Compound; Space group; System; Functional; Remark; (0/-) defect level above the top of the valence band [eV]; (0/-) defect level below the bottom of the conduction band [eV]
stannite Cu₂ZnSiTe₄; I4̄2m; point defect Cu_Zn; DD-RSH-CAM; -; 0.04; 1.34
Rb2Sb2Se3S; P1; N on Se's site, site 1a at 0.8 0.63 0.46; DD-RSH-CAM; further charges may be stable; 1.14; 1.51